DFT-PBEsol gives tetragonal SmNi2Sb2 [No. 139] (remark: not the ground state) a net spin moment of 1.2 μ_B/atom. DFT-PBEsol predicts that rhombohedral La2NiAlO6 [No. 148] has a net spin moment of 0.1 μ_B/atom. DFT (LDA) predicts that tetragonal Pd2Ag [No. 139] has a computed band gap of 0.0 eV. DFT-HSE06 gives triclinic FeSeSN3Cl2 [No. 2] a computed band gap of 1.6 eV. DFT-r2SCAN predicts that monoclinic Fe2Pt3Ni2 [No. 8] (-3% equibiaxial strain in (010)) has a DOS within ~0.2 eV of EF of 0.780 states/eV per atom, an electron spin polarization in an energy window around EF of -57.47 % and a maximum local spin moment of 3.142 μB. r2SCAN+D3(BJ) predicts that C4H12Br6O4Ta2 [P-1] (-4.5% biaxial strain in the (001) plane) has a computed band gap of 2.8 eV. DFT-PBEsol gives cubic Co3GaC [No. 221] a GH of 116.4 GPa, a modulus of elasticity (Hill average) of 303.4 GPa, a single-crystal elastic constant C11 of 488.6 GPa, a single-crystal elastic constant C12 of 140.3 GPa, a single-crystal elastic constant C44 of 88.47 GPa and a Poisson's ratio (Voigt–Reuss–Hill average) of 0.303. DFT-r2SCAN predicts that monoclinic Ti8Si2C3N [No. 8] has a lattice parameter a of 10.33 Å, a unit-cell edge length b of 3.133 Å, a unit-cell edge length c of 10.84 Å, a density ρ of 4.630 g/cc, a mean nearest-neighbor separation of 2.171 Å and a conventional unit cell angle β of 90.09 degrees. v2-sregTM predicts that La2SnO2 [I4/mmm] has a computed band gap of 0.0 eV. PET-OMat-S (machine-learned potential) gives Li4Sr4As3P [Pm] (at 1 GPa) a V/N of 23 Å3/atom. HSEsol gives tetragonal LaLu5Ru4Ni2 [No. 139] a computed band gap of 0.0 eV. In the lab, Mg0.5Zn0.5O (alloy) shows a band gap of 4.5 eV (film, metastable solid solution). HSE06@PBE gives MgZnO2 [P3m1] a computed band gap of 3.6 eV. DFT-r2SCAN predicts that tetragonal Ca7Bi3O2 [No. 139] has a V/N of 25 Å3/atom. DFT-HSE06 gives Cs2UO4 [Cmmm] (+2% uniaxial strain along [100]) a computed Eg (direct) of 4.020 eV, a strain energy per atom of 0.596 meV per atom and a uniaxial stress (tension positive) of 0.345 GPa. DFT-HSE06 predicts that tetragonal RhCo3Ni2Cu6 [No. 139] (remark: doubtful) has a formation energy from the elements of -0.1 eV/atom. AM05 predicts that rhombohedral Hf6NO [No. 148] has a DOS within ~0.4 eV of EF of 0.557 states/eV per atom. DFT (LDA) gives triclinic C10H14O4Pt [No. 2] (at 1.5 GPa) an electron band mass of 2.25 mₑ. DFT-PBEsol gives tetragonal CuCdGe2As4 [No. 82] (+2.4% equibiaxial strain in (001)) a V/N of 23 Å3/atom. DFT-HSE06 gives monoclinic NaMnO2 [No. 13] a computed band gap of 3.4 eV. DFT-r2SCAN gives tetragonal Au2Ag2Ga [No. 127] (uniaxially strained by -2% along [110]) a ⟨ε⊥⟩ of 0.867 %. MS0 predicts that orthorhombic ordered SrTe0.25Se0.75 [No. 74] has an electron band mass of 0.39 mₑ. GFN1-xTB (tight binding) predicts that PbSi5Ge6 [C222] (remark: doubtful: the gap is so narrow that the bands may be inverted) has a hole eff. mass (directional harmonic avg.) of 0.158 mₑ. rVV10 gives triclinic C2H9N5S7 [No. 2] a formation energy from the elements of 0.1 eV/atom. PET-MAD-S 1.6+D3(BJ) (machine-learned potential) gives cubic Rb2AgRhF6 [No. 225] a formation energy from the elements of -2.3 eV/atom.